Crystal  Symmetry  System  Method  Remark  True compressive stress at 20% compression [GPa]
TaN  P-6m2  WC-type structure, in compression along [0001], other stresses relaxed  RPBE  past the first instability in r2SCAN  245.7